Calculated properties

PdGeSb [P2_1/c, No. 14] by DFT-HSE06 → theoretical band gap 0.00 eV